With DFT-r2SCAN, we obtain for Nd2ZnIrO6 in P21/c a bulk modulus K of 182 GPa.